First-principles data

1. CaMn4O8 in Cm: r²SCAN crystallographic density D$_{x}$ 4.55 g/cm^3, formation energy with respect to competing phases 10 meV atom⁻¹, cohesive energy of the solid 5.18 eV/atom
2. Mn2BeP2 in Ibam: r²SCAN crystallographic density D$_{x}$ 3.60 g/cm^3, cohesive energy of the solid 3.82 eV/atom